Calculated properties

crystal; space group; system; functional; remark; net magnetic moment μ [μB per atom]
FeRh5Ga4; P4/mmm; (101) surface, 11.7 Å film; HSE06; -; 0.4
GdLuO₃; Pnma, no. 62; (001) surface plane, 8.4 Å thin film; r2SCAN; -; 1.4
Fe₂Co₂Pd; I4/mmm, no. 139; (101) surface plane, 10.9 Å thin film; r2SCAN; -; 2.0
MnCo₂In; Fm3̄m, no. 225; -; r2SCAN; -; 1.5
Rb₂ReCl₆; Fm3̄m, no. 225; (111) surface plane, 5.7 Å thin film; r2SCAN+D3(BJ); not the ground state; 0.3
FeNiTe; P-3m1; -; rVV10; doubtful: differences from other cells or methods may come from unequal k-meshes, smearings or other settings; 0.9
FeCu₂Al₄; R3̄m, no. 166; (0001) surface plane, 19.7 Å thin film; MS-B86bl; -; 0.1
FeCuO₃; R3̄, no. 148; (0001) surface plane, 18.2 Å thin film; r2SCAN; not the ground state; 0.6